Simulation summary

Compound; System; Theory; Remark; Result
polar Pca2₁ phase of ZrO2 with 18.8 cat.% Ti; σ = 0, single SQS configuration, Zr26Ti6O64; DFT (LDA); -; "average low-frequency dielectric constant at constant strain 30.1; ε_a at fixed strain (static, long axis) 25.6; static relative permittivity ε_r along the b axis at constant strain 33.7; ε_cc(0) at fixed strain, c being the polar axis 31.0"
polar o-ZrO2 with 3.12% of the cations replaced by Sr and 1.56% of the O sites left vacant as compensation; (001) epitaxial film, -2% biaxial strain, alloy modeled by one Zr31SrO63 SQS; r2SCAN+rVV10; not checked against measurements; "average low-frequency dielectric constant at constant strain 23.6; static relative permittivity ε_r along the film normal at constant strain 26.9; average ion-clamped dielectric constant ε_∞ 5.01; ε_a at fixed strain (static, long axis) 20.2; static relative permittivity ε_r along the b axis at constant strain 23.7; ε_cc(0) at fixed strain, c being the polar axis 26.9"
polar orthorhombic ZrO2 (S.G. 29, Pca21), 1.56% O site vacancies, uncompensated; epitaxial (001) film, in-plane biaxial strain of 0%, Zr32O63 supercell; DFT-PBEsol; not checked against measurements; "average low-frequency dielectric constant at constant strain 26.3; static relative permittivity ε_r along the film normal at constant strain 27.4; average ion-clamped dielectric constant ε_∞ 5.79; ε_a at fixed strain (static, long axis) 22.8; static relative permittivity ε_r along the b axis at constant strain 28.7; ε_cc(0) at fixed strain, c being the polar axis 27.4"
tetragonal (P42/nmc) Hf0.5Zr0.5O2 with S on 3.12% of the anion sites; σ = 0, single SQS configuration, Hf16Zr16O62S2; r2SCAN+rVV10; "this method missed its lab check; the tetragonal cell is distorted, and is tetragonal only on average; the cell is held, and may deform if free; functionals disagree widely"; "average low-frequency dielectric constant at constant strain 50.0; smallest principal component of the clamped static dielectric tensor 19.5; middle principal static relative permittivity at fixed strain 40.0; largest eigenvalue of the static dielectric tensor at fixed strain 90.5"
RP-phase Sr2TiO4; film with -0.5% biaxial strain in the (001) plane, I4/mmm symmetry, ideal Ruddlesden-Popper frame with a ≤ b, single-domain state at constant strain and 0 K; r2SCAN+rVV10 with PBEsol's Born charges and ε∞; this method missed its lab check; "average total (electronic + ionic) dielectric constant 45.6; static relative permittivity along the film normal 19.4; ε_s along a 58.8; static relative permittivity along the b axis 58.8; static dielectric constant along c 19.4"
Hf0.5Zr0.5O2, tetragonal, S.G. P42/nmc, 6.25% of cation sites occupied by Si; Hf15Zr15Si2O64 SQS supercell, one configuration, matched to the polar phase's (001) plane at +1% biaxial strain, own lowest-energy orientation; DFT (r2SCAN); "the same calculation in r2SCAN+rVV10 missed its lab check; the tetragonal cell is distorted, and is tetragonal only on average; linear only in small fields"; "average low-frequency dielectric constant at constant strain 27.0; clamped out-of-plane static dielectric constant with the c axis lying in the film plane 31.5; smallest principal component of the clamped static dielectric tensor 19.2; middle principal static relative permittivity at fixed strain 28.2; largest eigenvalue of the static dielectric tensor at fixed strain 33.6"
charge-compensated Pb-doped tetragonal ZrO2 (P42/nmc) with Pb on 9.38% of cation sites and vacancies on 4.69% of O sites; σ = 0, single SQS configuration, Zr29Pb3O61; DFT (r2SCAN); "the same calculation in r2SCAN+rVV10 missed its lab check; the tetragonal cell is distorted, and is tetragonal only on average"; "average low-frequency dielectric constant at constant strain 32.6; smallest principal component of the clamped static dielectric tensor 26.7; middle principal static relative permittivity at fixed strain 33.0; largest eigenvalue of the static dielectric tensor at fixed strain 38.2"
vacancy-compensated Er-doped ZrO2 (monoclinic, P21/c) with 12.5% Er on cation sites and 3.12% vacancies on O sites; σ = 0, single SQS configuration, Zr28Er4O62; DFT (r2SCAN); -; "average low-frequency dielectric constant at constant strain 19.7; smallest principal component of the clamped static dielectric tensor 17.0; middle principal static relative permittivity at fixed strain 20.2; largest eigenvalue of the static dielectric tensor at fixed strain 21.8"
charge-compensated Ga-doped tetragonal ZrO2 (P42/nmc) with Ga on 6.25% of cation sites and vacancies on 1.56% of O sites; Zr30Ga2O63 SQS supercell, one configuration, matched to the polar phase's (111) plane at 0% biaxial strain, own lowest-energy orientation; r2SCAN+rVV10; this method missed its lab check; "average low-frequency dielectric constant at constant strain 42.6; zero-frequency out-of-plane permittivity, strain-clamped, with the fourfold axis roughly 55° from the film normal 40.8; smallest principal component of the clamped static dielectric tensor 19.1; middle principal static relative permittivity at fixed strain 52.6; largest eigenvalue of the static dielectric tensor at fixed strain 56.1"
Si-substituted Hf0.5Zr0.5O2 (monoclinic, P21/c) with a Si cation fraction of 9.38%; σ = 0, single SQS configuration, Zr15Hf14Si3O64; DFT-PBEsol; the monoclinic phase is strongly distorted; "average low-frequency dielectric constant at constant strain 19.8; smallest principal component of the clamped static dielectric tensor 17.0; middle principal static relative permittivity at fixed strain 19.6; largest eigenvalue of the static dielectric tensor at fixed strain 22.9"
perovskite-phase CaTiO3; (001)-oriented film under +1% epitaxial strain, P1 symmetry, pseudocubic axes a ≤ b, monodomain at 0 K and fixed strain; DFT-PBEsol; "the same calculation in r2SCAN+rVV10 missed its lab check; functionals disagree on how polar it is; the cell is polar, so this may be a frozen ferroelectric's response; r2SCAN+rVV10 overestimates undoped CaTiO3's permittivity"; "average total (electronic + ionic) dielectric constant 187; static relative permittivity along the film normal 168; ε_s along a 193; static relative permittivity along the b axis 199; static dielectric constant along c 168"
rutile TiO2 supercell (8 formula units) with 4 Zr substituting for Ti; one quasi-random cell, stress-free, space group P1, the ideal rutile cell's axes a ≤ b, single domain at 0 K and fixed strain; DFT-PBEsol; "the same calculation in r2SCAN+rVV10 missed its lab check; the cell is polar, so this may be a frozen ferroelectric's response; undoped rutile TiO2 comes out much too soft"; "average total (electronic + ionic) dielectric constant 136; ε_s along a 134; static relative permittivity along the b axis 124; static dielectric constant along c 150"
polar orthorhombic HfO2 (space group Pca2_1) with 3.12% of the cations replaced by In and 3.12% by Nb; σ = 0, single SQS configuration, Hf30InNbO64; r2SCAN+rVV10; -; "average low-frequency dielectric constant at constant strain 21.4; ε_a at fixed strain (static, long axis) 19.2; static relative permittivity ε_r along the b axis at constant strain 23.3; ε_cc(0) at fixed strain, c being the polar axis 21.8"
Hf0.5Zr0.5O2:Gd,F (P21/c monoclinic) with 3.12% cation-site Gd and 1.56% anion-site F; σ = 0, single SQS configuration, Zr16Hf15GdO63F; r2SCAN+rVV10; -; "average low-frequency dielectric constant at constant strain 18.4; smallest principal component of the clamped static dielectric tensor 15.1; middle principal static relative permittivity at fixed strain 19.4; largest eigenvalue of the static dielectric tensor at fixed strain 20.8"
P42/nmc-phase ZrO2 with 6.25% La and 3.12% Ti cation substitution, compensated by vacancies on 1.56% of the O sites; σ = 0, single SQS configuration, Zr29La2TiO63; DFT-PBEsol; the same calculation in r2SCAN+rVV10 missed its lab check; "average low-frequency dielectric constant at constant strain 44.6; smallest principal component of the clamped static dielectric tensor 24.8; middle principal static relative permittivity at fixed strain 48.7; largest eigenvalue of the static dielectric tensor at fixed strain 60.4"
perovskite-phase CaTiO3; (001) film clamped to the lattice of SrMoO3, space group Pmn21, pseudocubic axes a ≤ b, single domain at 0 K and fixed strain; DFT (LDA); "the same calculation in r2SCAN+rVV10 missed its lab check; the cell is polar, so this may be a frozen ferroelectric's response; r2SCAN+rVV10 overestimates undoped CaTiO3's permittivity"; "average total (electronic + ionic) dielectric constant 39.5; static relative permittivity along the film normal 43.1; ε_s along a 37.7; static relative permittivity along the b axis 37.7; static dielectric constant along c 43.1"
charge-compensated Ni-doped tetragonal Hf0.5Zr0.5O2 (P42/nmc) with Ni on 6.25% of cation sites and vacancies on 3.12% of O sites; σ = 0, single SQS configuration, Hf15Zr15Ni2O62; r2SCAN+rVV10; "this method missed its lab check; the tetragonal cell is distorted, and is tetragonal only on average"; "average low-frequency dielectric constant at constant strain 37.0; smallest principal component of the clamped static dielectric tensor 19.6; middle principal static relative permittivity at fixed strain 37.0; largest eigenvalue of the static dielectric tensor at fixed strain 54.5"
charge-compensated Fe-doped tetragonal Hf0.5Zr0.5O2 (P42/nmc) with Fe on 6.25% of cation sites and vacancies on 1.56% of O sites; σ = 0, single SQS configuration, Hf15Zr15Fe2O63; DFT-PBEsol; "the same calculation in r2SCAN+rVV10 missed its lab check; the cell is held, and may deform if free; linear only in small fields; functionals disagree widely"; "average low-frequency dielectric constant at constant strain 50.3; smallest principal component of the clamped static dielectric tensor 21.2; middle principal static relative permittivity at fixed strain 57.6; largest eigenvalue of the static dielectric tensor at fixed strain 72.2"
charge-compensated Y-doped tetragonal ZrO2 (P42/nmc) with Y on 12.5% of cation sites and vacancies on 3.12% of O sites; Zr28Y4O62 SQS supercell, one configuration, matched to the polar phase's (111) plane at 0% biaxial strain, own lowest-energy orientation; DFT (r2SCAN); "the same calculation in r2SCAN+rVV10 missed its lab check; the tetragonal cell is distorted, and is tetragonal only on average"; "average low-frequency dielectric constant at constant strain 33.7; zero-frequency out-of-plane permittivity, strain-clamped, with the fourfold axis roughly 55° from the film normal 30.2; smallest principal component of the clamped static dielectric tensor 29.7; middle principal static relative permittivity at fixed strain 32.9; largest eigenvalue of the static dielectric tensor at fixed strain 38.3"
TiO2/SiO2 superlattice (rutile phase, (001) stacking); 2 and 2 cation planes in turn, stress-free, space group P21, the ideal rutile cell's axes a ≤ b, single domain at 0 K and fixed strain; DFT-PBEsol; "the same calculation in r2SCAN+rVV10 missed its lab check; functionals disagree on whether it's polar; the cell is polar, so this may be a frozen ferroelectric's response; undoped rutile TiO2 comes out much too soft"; "average total (electronic + ionic) dielectric constant 272; out-of-plane ε_s 27.2; ε_s along a 433; static relative permittivity along the b axis 356; static dielectric constant along c 27.1"
polar orthorhombic HfO2 (S.G. 29, Pca21), 1.56% O site vacancies, uncompensated; epitaxial (001) film, in-plane biaxial strain of -2%, Hf32O63 supercell; r2SCAN+rVV10; not checked against measurements; "average low-frequency dielectric constant at constant strain 19.7; static relative permittivity ε_r along the film normal at constant strain 20.7; average ion-clamped dielectric constant ε_∞ 4.90; ε_a at fixed strain (static, long axis) 17.6; static relative permittivity ε_r along the b axis at constant strain 20.8; ε_cc(0) at fixed strain, c being the polar axis 20.7"
polar o-HfO2 with 6.25% of the cations replaced by Pb and 3.12% of the O sites left vacant as compensation; σ = 0, single SQS configuration, Hf30Pb2O62; DFT-PBEsol; -; "average low-frequency dielectric constant at constant strain 23.3; ε_a at fixed strain (static, long axis) 21.6; static relative permittivity ε_r along the b axis at constant strain 24.1; ε_cc(0) at fixed strain, c being the polar axis 24.1"
polar Pca2₁ phase of HfO2 with 6.25 cat.% Ce; (111) epitaxial film, +1% biaxial strain, alloy modeled by one Hf30Ce2O64 SQS; DFT (LDA); not checked against measurements; "average low-frequency dielectric constant at constant strain 23.3; static relative permittivity ε_r along the film normal at constant strain 22.6; average ion-clamped dielectric constant ε_∞ 5.33; ε_a at fixed strain (static, long axis) 20.6; static relative permittivity ε_r along the b axis at constant strain 25.7; ε_cc(0) at fixed strain, c being the polar axis 23.5"
anatase TiO2 with 5 Hf for Ti in 8 formula units; one quasi-random cell, stress-free, space group P2, the ideal anatase cell's axes a ≤ b, single domain at 0 K and fixed strain; r2SCAN+rVV10 with PBEsol's Born charges and ε∞; this method missed its lab check; "average total (electronic + ionic) dielectric constant 20.8; ε_s along a 22.9; static relative permittivity along the b axis 22.9; static dielectric constant along c 16.7"
perovskite-phase CaZrO3; film orientation: (001), biaxial strain: -1%, space group: P21/m, axes: pseudocubic with a ≤ b, single domain, fixed strain, 0 K; DFT (LDA); not checked against measurements; "average total (electronic + ionic) dielectric constant 32.9; static relative permittivity along the film normal 30.3; ε_s along a 23.9; static relative permittivity along the b axis 44.6; static dielectric constant along c 30.3"
(110) rs-MgO/rs-CaO SL; 1 and 1 cation planes in turn, stress-free, space group P4/mmm, pseudocubic axes a ≤ b, single domain at 0 K and fixed strain; DFT (LDA); "not checked against measurements; r2SCAN+rVV10 misses the rise in permittivity seen in real (Be,Mg)O films"; "average total (electronic + ionic) dielectric constant 31.6; out-of-plane ε_s 29.1; ε_s along a 29.1; static relative permittivity along the b axis 29.1; static dielectric constant along c 36.6"
polar o-HfO2 with 6.25% of the cations replaced by Gd and 1.56% of the O sites left vacant as compensation; (001) epitaxial film, +1% biaxial strain, alloy modeled by one Hf30Gd2O63 SQS; DFT (r2SCAN); not checked against measurements; "average low-frequency dielectric constant at constant strain 23.1; static relative permittivity ε_r along the film normal at constant strain 24.1; average ion-clamped dielectric constant ε_∞ 4.65; ε_a at fixed strain (static, long axis) 20.0; static relative permittivity ε_r along the b axis at constant strain 25.2; ε_cc(0) at fixed strain, c being the polar axis 24.1"
Be-doped rock-salt MgO (1 Be replacing Mg in 16 formula units); (111) film at +2% biaxial strain, space group Cm, pseudocubic axes a ≤ b ≤ c, single domain at 0 K and fixed strain; DFT (LDA); "the same calculation in r2SCAN+rVV10 missed its lab check; r2SCAN+rVV10 misses the rise in permittivity seen in real (Be,Mg)O films"; "average total (electronic + ionic) dielectric constant 10.5; static relative permittivity along the film normal 10.3; ε_s along a 10.3; static relative permittivity along the b axis 10.6; static dielectric constant along c 10.6"
vacancy-compensated Sc-doped HfO2 (monoclinic, P21/c) with 6.25% Sc on cation sites and 1.56% vacancies on O sites; Hf30Sc2O63 SQS supercell, one configuration, matched to the polar phase's (001) plane at +1% biaxial strain, own lowest-energy orientation; DFT (r2SCAN); not checked against measurements; "average low-frequency dielectric constant at constant strain 18.1; static ε_zz at fixed strain, z along the film normal, the long axis along z and the twofold axis normal to z 15.4; average ion-clamped dielectric constant ε_∞ 4.53; smallest principal component of the clamped static dielectric tensor 15.1; middle principal static relative permittivity at fixed strain 19.5; largest eigenvalue of the static dielectric tensor at fixed strain 19.8"
Sc- and F-doped o-ZrO2 (Pca2₁), Sc on 3.12% of cation sites and F on 1.56% of anion sites; σ = 0, single SQS configuration, Zr31ScO63F; DFT-PBEsol; -; "average low-frequency dielectric constant at constant strain 25.9; ε_a at fixed strain (static, long axis) 22.4; static relative permittivity ε_r along the b axis at constant strain 28.2; ε_cc(0) at fixed strain, c being the polar axis 27.2"
perovskite SrZrO3 with 4 Ba for Sr in 8 formula units; one quasi-random cell, stress-free, space group Pmm2, pseudocubic axes a ≤ b ≤ c, single domain at 0 K and fixed strain; r2SCAN+rVV10 with PBEsol's Born charges and ε∞; "this method missed its lab check; a very soft mode makes the permittivity uncertain along one axis"; "average total (electronic + ionic) dielectric constant 45.7; ε_s along a 51.4; static relative permittivity along the b axis 44.5; static dielectric constant along c 41.2"
polar o-HfO2 with 3.12% of the cations replaced by Ca and 1.56% of the O sites left vacant as compensation; σ = 0, single SQS configuration, Hf31CaO63; DFT (r2SCAN); -; "average low-frequency dielectric constant at constant strain 21.5; ε_a at fixed strain (static, long axis) 19.2; static relative permittivity ε_r along the b axis at constant strain 23.0; ε_cc(0) at fixed strain, c being the polar axis 22.5"